Calculated properties

crystal  system  method  remark  result
clean (110) surface of Mo  reaction WCl4* → WCl3* + Cl* (further dissociation; following WCl5 → WCl4* + Cl*; the grafted W is bonded to four Mo of the surface), 1.12 nm² cell  rev-vdW-DF2//r2SCAN+rVV10  not checked against measurements  ΔE to the best-site product found 0.00 eV
methyl-terminated amorphous SiO<sub>2</sub> with residual OH (2.8 Si-CH<sub>3</sub> and 1.4 OH per nm²), a model of SiOCH  reaction HexSH → C6H13S* + H* (by S-H scission, opening one of the surface's Si-O bonds; HexSH = hexanethiol), 1.45 nm² cell  r2SCAN+rVV10  not checked against measurements; one patch of a glass that a learned potential made; the slab may have a lower form  reaction energy before product desorption, relative to the separated reactants 0.94 eV